DFT results

rev-vdW-DF2 predicts that Mo(NH)(PF3)2 adsorbed on Mo/N-terminated β-Mo2N(001) has a shortest bond from adsorbate Mo to surface N of 2.10 Å, a shortest bond from adsorbate Mo to surface Mo of 2.66 Å, a shortest bond from adsorbate P to surface Mo of 3.08 Å, a shortest bond from adsorbate F to surface Mo of 2.23 Å, a shortest bond from adsorbate N to surface Mo of 2.16 Å and a longest Mo-P bond length within the adsorbate of 2.38 Å.